Relaxed structures from a DFT study of Fe on In's site at the In core of the 30° Shockley partial in InP (F-43m)

They can include metastable forms and reference structures, such as a clean host or a free molecule. Learned potentials proposed many of the starting structures, and made any amorphous part.

The defect in the dipole's cell (FeIn287P288, net moment 3 μB), relaxed in r2SCAN:
576
Lattice="22.3452 -20.4671 0.9988 21.172 20.4671 -0.9253 0 0 16.707" pbc="T T T"
P 13.005 9.792 -0.401
P 27.513 9.777 -0.251
In 15.43 10.646 -0.281
In 29.909 10.639 -0.336
P 15.455 13.212 -0.266
P 17.896 6.39 -0.223
P 25.143 6.373 -0.186
In 20.316 7.228 -0.185
In 27.549 7.22 -0.243
P 20.284 9.784 -0.205
In 22.699 10.628 -0.2
P 22.698 13.186 -0.165
In 25.105 14.034 -0.198
In 17.882 14.054 -0.183
P 22.812 2.967 -0.097
In 17.972 3.838 -0.148
In 25.219 3.817 -0.118
P 17.949 16.614 -0.101
P 25.129 16.59 -0.117
In 20.375 17.477 -0.07
In 15.864 0.443 0.04
In 22.948 0.413 0.039
P 13.526 -0.479 0.142
In 20.705 -2.984 0.175
In 27.999 -2.978 0.245
In 13.55 -3.035 0.294
P 30.527 -7.228 0.397
P 32.967 -3.74 0.378
In 11.178 -6.569 0.484
In 32.944 -6.318 0.489
P 11.228 -4.052 0.494
P 8.738 -7.285 0.621
In 6.347 -3.009 0.738
In 35.401 -2.921 0.835
P 6.392 -0.445 0.873
In 4.057 0.468 0.99
P 42.908 -0.428 1.072
In 40.497 0.429 1.114
P 35.592 -0.386 1.234
P 4.407 3.003 1.243
In 6.858 3.834 1.305
P 6.92 6.39 1.421
In 35.909 3.881 1.505
P 9.976 -0.638 1.633
P 35.964 6.434 1.55
In 9.358 7.207 1.619
P 11.894 2.922 1.72
P 33.506 3.122 1.682
In 31.154 7.265 1.698
P 31.134 9.816 1.729
In 11.793 10.676 1.668
In 14.304 3.828 1.848
P 14.244 6.386 1.767
P 28.766 6.38 1.835
P 16.649 9.796 1.819
In 26.313 10.625 1.845
In 28.838 3.818 1.897
P 21.527 6.377 1.911
In 16.668 7.236 1.852
In 23.94 7.221 1.904
P 23.905 9.779 1.887
In 19.071 10.64 1.878
P 19.085 13.2 1.909
P 26.305 13.182 1.876
In 21.501 14.05 1.929
P 31.249 -0.458 2.012
P 19.188 2.977 1.962
P 26.435 2.968 1.972
In 21.603 3.821 1.982
P 21.557 16.609 2.015
In 23.97 17.472 1.993
P 24.186 -0.441 2.126
In 12.246 0.411 2.145
In 19.358 0.427 2.145
In 26.589 0.415 2.096
In 21.919 -16.622 2.237
P 16.954 -0.426 2.19
P 19.508 -17.483 2.276
P 21.998 -14.063 2.329
In 24.414 -13.212 2.338
In 21.996 -6.391 2.341
P 21.931 -3.836 2.268
In 17.105 -2.98 2.302
In 24.346 -2.992 2.279
In 33.496 0.656 2.325
In 17.193 -13.194 2.391
P 24.441 -10.653 2.371
P 17.2 -10.639 2.423
In 19.607 -9.793 2.374
In 26.862 -9.808 2.419
P 19.584 -7.237 2.358
P 26.854 -7.25 2.389
In 14.753 -6.406 2.447
P 14.711 -3.848 2.409
P 29.232 -3.841 2.367
In 31.651 -2.952 2.408
In 29.276 -6.397 2.466
In 9.963 -3.104 2.477
P 31.726 -10.684 2.564
In 12.375 -9.825 2.563
P 12.358 -7.273 2.608
P 34.159 -7.217 2.604
In 7.535 -6.441 2.72
In 36.592 -6.392 2.819
P 7.56 -3.888 2.776
In 7.824 0.43 2.802
P 36.65 -3.833 2.902
In 39.096 -3.005 3.002
P 2.95 -0.434 3.089
In 0.553 0.436 3.136
P 39.356 -0.456 3.213
In 36.967 0.383 3.304
P 8.135 2.93 3.376
P 37.09 2.963 3.557
In 10.593 3.727 3.746
P 10.584 6.311 3.73
In 34.775 7.266 3.659
In 32.383 3.978 3.812
P 32.348 6.507 3.8
In 13 7.217 3.837
P 13.003 9.79 3.776
In 29.933 10.64 3.834
In 27.566 7.229 3.928
P 27.528 9.786 3.923
In 15.428 10.642 3.9
P 15.45 13.206 3.921
P 15.528 2.971 3.974
P 30.04 2.963 3.981
In 17.955 3.82 4.032
P 17.887 6.378 3.953
P 25.159 6.376 3.989
In 20.308 7.225 3.99
P 20.284 9.784 3.967
In 22.699 10.635 3.975
P 22.711 13.196 4.007
In 17.876 14.047 4.003
In 25.121 14.053 3.975
P 22.826 2.97 4.077
In 25.233 3.818 4.056
P 17.937 16.605 4.098
P 25.186 16.616 4.053
In 20.358 17.467 4.115
P 27.741 -0.454 4.228
P 20.599 -0.433 4.22
In 15.665 0.426 4.24
In 22.999 0.419 4.213
In 30.131 0.386 4.152
P 23.118 -17.474 4.323
In 25.541 -16.613 4.333
In 18.308 -16.626 4.38
P 25.624 -14.056 4.431
In 20.793 -13.208 4.424
P 23.208 -7.242 4.438
In 18.38 -6.393 4.45
P 18.323 -3.838 4.383
P 25.567 -3.846 4.387
In 20.726 -2.986 4.352
In 27.988 -2.997 4.431
P 13.225 -0.436 4.37
P 18.385 -14.064 4.466
In 28.049 -13.21 4.5
P 20.811 -10.648 4.46
P 28.089 -10.647 4.519
In 16.002 -9.799 4.523
In 23.225 -9.8 4.457
P 15.977 -7.247 4.518
In 25.628 -6.402 4.467
In 13.477 -2.988 4.476
P 13.603 -10.657 4.62
In 30.517 -9.796 4.633
P 30.532 -7.224 4.573
P 32.987 -3.73 4.554
In 11.115 -6.364 4.67
In 32.951 -6.313 4.665
P 11.059 -3.771 4.687
P 8.736 -7.27 4.796
In 6.431 -3 4.904
In 35.455 -2.969 5.008
P 6.729 -0.439 4.992
In 4.281 0.429 5.124
In 33.599 0.648 5.13
P 42.87 -0.44 5.279
In 40.48 0.433 5.35
P 4.44 2.983 5.404
P 35.851 -0.47 5.451
In 6.88 3.817 5.46
P 6.931 6.379 5.584
In 35.953 3.897 5.669
P 35.979 6.445 5.736
In 9.362 7.207 5.787
In 11.793 10.678 5.844
P 11.841 2.887 5.926
P 33.572 3.095 5.874
P 14.229 6.361 5.948
In 31.154 7.273 5.92
P 31.134 9.821 5.919
In 14.274 3.797 6.036
P 28.765 6.383 6.014
In 16.657 7.219 6.028
P 16.647 9.78 5.995
In 26.311 10.62 6.016
P 19.193 2.978 6.133
In 28.834 3.823 6.055
P 21.528 6.378 6.083
In 23.94 7.221 6.072
P 23.901 9.778 6.059
In 19.069 10.628 6.053
P 19.091 13.188 6.083
P 26.297 13.175 6.055
In 21.506 14.045 6.101
P 31.493 -0.376 6.229
P 26.435 2.966 6.153
In 21.607 3.822 6.152
P 21.57 16.604 6.182
In 23.98 17.478 6.151
P 16.976 -0.434 6.286
P 24.184 -0.439 6.329
In 19.372 0.427 6.278
In 26.586 0.414 6.323
In 21.916 -16.614 6.419
P 19.505 -17.477 6.461
P 21.998 -14.056 6.507
In 24.412 -13.198 6.517
P 24.445 -10.64 6.548
P 19.584 -7.233 6.544
In 21.997 -6.39 6.524
P 14.712 -3.857 6.535
P 21.932 -3.834 6.455
P 29.265 -3.815 6.541
In 17.105 -2.987 6.457
In 24.347 -2.992 6.463
In 17.208 -13.187 6.569
P 17.204 -10.633 6.609
In 19.612 -9.789 6.555
In 26.868 -9.795 6.598
P 26.867 -7.235 6.566
In 14.759 -6.412 6.604
In 29.292 -6.377 6.641
In 31.687 -2.906 6.585
In 12.104 0.403 6.564
P 31.727 -10.685 6.739
In 12.376 -9.829 6.701
P 12.361 -7.279 6.697
P 34.157 -7.215 6.784
In 7.528 -6.456 6.902
In 9.926 -3.103 6.915
In 36.592 -6.399 7.013
P 7.527 -3.907 6.994
P 36.644 -3.841 7.115
In 39.081 -2.987 7.194
P 3.003 -0.427 7.182
In 7.677 0.446 7.227
In 0.608 0.439 7.261
P 39.301 -0.434 7.446
In 36.908 0.47 7.577
P 8.088 2.965 7.577
P 9.93 -0.629 7.739
P 37.097 3.02 7.759
In 34.765 7.279 7.839
In 10.559 3.745 7.942
P 10.574 6.323 7.909
In 32.401 3.852 8.001
P 32.37 6.419 7.982
In 12.995 7.218 8.013
P 13.004 9.79 7.951
In 29.91 10.637 8.012
P 15.556 2.977 8.146
P 17.894 6.391 8.129
In 27.55 7.219 8.104
P 20.283 9.785 8.146
P 27.513 9.776 8.098
In 15.433 10.632 8.077
P 15.464 13.193 8.099
P 30.02 2.995 8.162
In 17.97 3.839 8.203
In 25.221 3.818 8.23
P 25.144 6.374 8.165
In 20.314 7.229 8.165
In 22.697 10.629 8.151
P 22.697 13.186 8.187
In 17.888 14.042 8.175
In 25.104 14.035 8.153
P 25.128 16.591 8.234
In 30.277 0.457 8.315
P 22.814 2.968 8.254
P 17.964 16.6 8.261
In 20.387 17.469 8.289
P 20.549 -0.428 8.403
P 27.862 -0.426 8.398
In 15.862 0.443 8.391
In 22.959 0.415 8.397
P 23.137 -17.472 8.49
In 25.559 -16.613 8.493
In 20.708 -2.981 8.529
P 13.523 -0.48 8.494
In 18.33 -16.614 8.573
P 18.395 -14.054 8.648
P 25.631 -14.055 8.597
In 20.801 -13.201 8.606
P 20.821 -10.642 8.638
In 23.234 -9.793 8.636
P 23.22 -7.235 8.615
In 18.365 -6.387 8.629
In 25.639 -6.389 8.643
P 18.299 -3.83 8.562
P 25.589 -3.831 8.562
In 13.549 -3.035 8.647
In 28.011 -2.978 8.604
In 28.059 -13.219 8.668
P 28.092 -10.654 8.693
In 15.986 -9.794 8.702
P 15.957 -7.236 8.699
P 32.972 -3.732 8.742
P 13.576 -10.631 8.799
In 30.517 -9.799 8.809
P 30.53 -7.225 8.751
In 11.177 -6.569 8.836
In 32.948 -6.314 8.846
P 11.227 -4.052 8.846
P 8.738 -7.287 8.972
In 6.345 -3.008 9.089
In 35.42 -2.928 9.193
P 6.391 -0.444 9.225
In 4.056 0.47 9.343
P 42.97 -0.44 9.44
In 40.579 0.429 9.494
P 35.632 -0.393 9.622
P 4.405 3.004 9.594
In 6.857 3.834 9.657
P 6.92 6.39 9.775
In 35.942 3.897 9.883
P 35.974 6.446 9.912
P 9.974 -0.638 9.983
In 9.358 7.207 9.973
In 11.793 10.673 10.021
P 11.892 2.922 10.072
P 33.553 3.094 10.126
P 14.244 6.384 10.12
In 31.15 7.278 10.06
P 31.132 9.826 10.084
In 14.303 3.827 10.201
P 28.761 6.392 10.188
In 16.669 7.231 10.208
P 16.652 9.79 10.178
P 23.903 9.78 10.237
In 19.073 10.634 10.234
In 26.311 10.626 10.193
P 26.304 13.183 10.227
P 19.185 2.978 10.313
P 26.427 2.969 10.323
In 21.599 3.823 10.331
In 28.82 3.833 10.253
P 21.524 6.378 10.262
In 23.937 7.224 10.253
P 19.09 13.193 10.268
In 21.505 14.045 10.285
In 23.975 17.469 10.35
P 21.564 16.603 10.375
P 16.95 -0.425 10.542
P 24.205 -0.435 10.482
P 31.381 -0.413 10.488
In 12.244 0.41 10.497
In 19.352 0.428 10.494
In 26.615 0.417 10.463
P 19.535 -17.48 10.639
In 21.94 -16.615 10.594
P 21.937 -3.831 10.621
In 24.352 -2.987 10.633
P 22.007 -14.057 10.685
In 17.205 -13.188 10.747
In 24.422 -13.206 10.693
P 24.447 -10.646 10.726
In 19.613 -9.789 10.728
P 19.588 -7.233 10.712
P 26.862 -7.24 10.743
In 22 -6.387 10.695
P 29.249 -3.825 10.724
In 17.104 -2.979 10.655
P 17.204 -10.633 10.778
In 26.868 -9.8 10.772
In 14.753 -6.404 10.8
In 29.285 -6.385 10.819
P 14.71 -3.847 10.762
In 9.962 -3.103 10.829
In 31.675 -2.944 10.789
P 31.726 -10.685 10.919
In 12.374 -9.82 10.917
In 33.647 0.655 10.934
P 12.357 -7.269 10.961
P 34.159 -7.219 10.96
In 7.533 -6.438 11.069
P 7.559 -3.886 11.127
In 36.594 -6.402 11.176
In 7.823 0.43 11.155
P 36.656 -3.844 11.259
In 39.103 -3.02 11.357
P 2.97 -0.438 11.451
In 0.58 0.437 11.509
P 39.407 -0.473 11.572
In 37.05 0.405 11.629
P 8.135 2.93 11.729
P 37.127 2.973 11.924
In 34.77 7.273 12.016
In 10.593 3.726 12.1
P 10.584 6.31 12.084
P 13.004 9.788 12.129
In 32.355 3.991 12.196
P 32.343 6.516 12.158
In 13.001 7.215 12.191
In 29.926 10.653 12.185
P 15.528 2.972 12.327
P 30.01 2.992 12.337
P 17.888 6.377 12.309
P 25.151 6.381 12.339
In 20.308 7.224 12.345
In 27.555 7.238 12.279
P 20.286 9.782 12.324
P 27.523 9.794 12.274
In 15.428 10.641 12.257
In 22.701 10.633 12.33
P 15.452 13.205 12.279
In 25.124 14.051 12.33
P 22.816 2.972 12.426
In 17.955 3.819 12.386
In 25.22 3.824 12.404
P 22.714 13.194 12.364
In 17.878 14.043 12.359
P 25.189 16.614 12.41
P 17.94 16.6 12.457
In 20.361 17.464 12.472
P 20.59 -0.435 12.568
P 27.782 -0.434 12.592
In 15.663 0.427 12.593
In 22.986 0.42 12.553
In 30.177 0.431 12.577
P 23.129 -17.472 12.684
In 18.337 -16.614 12.741
In 25.55 -16.612 12.691
P 18.321 -3.838 12.736
P 25.577 -3.836 12.74
In 20.724 -2.987 12.704
P 13.223 -0.435 12.723
P 18.395 -14.055 12.822
P 25.627 -14.055 12.786
In 20.801 -13.201 12.78
P 20.816 -10.642 12.815
In 23.23 -9.793 12.811
P 23.214 -7.236 12.792
In 18.379 -6.393 12.803
In 25.634 -6.392 12.821
In 13.476 -2.986 12.829
In 27.999 -2.981 12.789
In 28.051 -13.209 12.855
P 28.088 -10.647 12.873
In 16.001 -9.798 12.878
P 15.976 -7.246 12.871
P 30.525 -7.228 12.928
P 32.97 -3.755 12.923
P 13.601 -10.652 12.973
In 30.515 -9.799 12.987
In 11.114 -6.36 13.023
In 32.944 -6.329 13.025
P 11.058 -3.767 13.04
P 8.733 -7.259 13.148
In 6.433 -3 13.259
In 35.414 -2.946 13.322
P 6.736 -0.44 13.35
In 4.29 0.428 13.487
P 35.632 -0.395 13.611
P 42.875 -0.443 13.64
In 40.487 0.433 13.718
Fe 33.623 0.652 13.825
P 4.444 2.982 13.762
In 6.883 3.817 13.815
P 6.932 6.379 13.938
In 35.886 3.865 14.009
P 35.96 6.422 14.084
In 9.364 7.207 14.141
P 33.53 2.948 14.166
In 11.795 10.674 14.198
P 11.842 2.888 14.281
P 14.23 6.362 14.302
In 31.139 7.298 14.264
P 31.127 9.842 14.269
In 14.275 3.797 14.39
In 28.805 3.841 14.413
P 21.528 6.377 14.438
P 28.753 6.4 14.365
In 16.658 7.22 14.384
In 23.94 7.221 14.428
P 16.648 9.781 14.351
P 23.902 9.777 14.415
In 19.071 10.628 14.41
In 26.311 10.62 14.372
P 19.093 13.187 14.441
P 26.298 13.175 14.411
P 19.192 2.977 14.487
P 26.412 2.971 14.501
In 21.605 3.822 14.507
In 21.508 14.045 14.457
P 21.571 16.604 14.54
In 23.981 17.477 14.507
P 16.973 -0.435 14.639
P 31.605 -0.313 14.589
In 19.369 0.427 14.629
In 26.546 0.416 14.649
P 24.155 -0.445 14.668
P 19.516 -17.478 14.822
In 21.924 -16.613 14.779
P 21.928 -3.839 14.807
In 17.104 -2.987 14.811
In 24.342 -2.994 14.813
P 22 -14.055 14.863
In 17.191 -13.201 14.921
In 24.414 -13.196 14.872
P 24.447 -10.638 14.902
In 19.605 -9.796 14.908
P 19.581 -7.239 14.896
P 26.872 -7.229 14.92
In 21.993 -6.394 14.876
P 14.711 -3.856 14.888
P 29.274 -3.799 14.897
In 31.691 -2.855 14.94
In 12.106 0.403 14.919
P 17.197 -10.644 14.961
In 26.87 -9.791 14.952
In 14.758 -6.411 14.958
In 29.296 -6.364 14.997
P 31.728 -10.686 15.092
In 12.374 -9.824 15.055
P 12.36 -7.275 15.05
P 34.158 -7.22 15.138
In 7.528 -6.454 15.259
P 7.528 -3.906 15.35
In 9.927 -3.102 15.27
In 36.582 -6.371 15.352
P 36.619 -3.804 15.441
In 39.063 -2.978 15.536
P 3 -0.428 15.54
In 0.603 0.436 15.625
In 7.681 0.446 15.584
P 39.194 -0.417 15.753
In 36.761 0.469 15.824
P 8.091 2.966 15.933
P 9.933 -0.629 16.096
P 37.064 3.007 16.089
In 34.755 7.274 16.185
In 10.561 3.746 16.297
In 32.384 3.862 16.254
P 10.575 6.324 16.263
P 32.356 6.426 16.307
In 12.997 7.219 16.368
P 15.558 2.977 16.501
P 30.005 2.992 16.492
In 30.193 0.438 16.571
P 27.793 -0.434 16.719
P 23.138 -17.475 16.85
In 25.56 -16.614 16.85
P 20.541 -0.432 16.755
In 18.301 -16.623 16.914
P 18.297 -3.832 16.915
P 25.579 -3.839 16.914
P 18.382 -14.062 16.998
P 25.63 -14.057 16.951
In 20.79 -13.208 16.957
In 28.059 -13.221 17.021
P 28.09 -10.656 17.046
P 20.814 -10.649 16.991
In 23.228 -9.798 16.989
P 23.215 -7.241 16.968
In 18.363 -6.39 16.982
In 25.633 -6.395 16.995
P 13.573 -10.635 17.149
In 15.983 -9.797 17.054
P 15.955 -7.239 17.052
In 30.516 -9.801 17.161
